Within r²SCAN, an ordered alloy with Sb substituting for 1 of 8 P atoms in indium phosphide (InP) (space group #216) (electrically neutral F$\bar{4}$3m cell of In$_{8}$P$_{7}$Sb, shear loading along [11$\bar{2}$] on (111), fully relaxed apart from the imposed shear) (remark: on a coarse k-mesh that may miss the band edges) is found to have a band gap (from the highest filled to the lowest empty level, so zero if the guest adds carriers, at r2SCAN's highest stress) of 0.00 eV.